MgHfIr2 in #123, Zn_Mg center, substitution level 1/8; r2SCAN+rVV10; energy of substitution: 0.4 eV
NbMnRh6 in #123, Hf_Nb center, substitution level 1/4; PBEsol; energy of substitution: -0.6 eV
Zr3O in P6322, Ni substituting for Zr, 1 in 18; optB88-vdW (remark: doubtful: it includes the strain energy of another functional's geometry); energy of substitution: 1.2 eV
chalcopyrite MgSiP2, Rh_Mg center, substitution level 1/16; MACE-MPA-0 (machine-learned potential); energy of substitution: 1.0 eV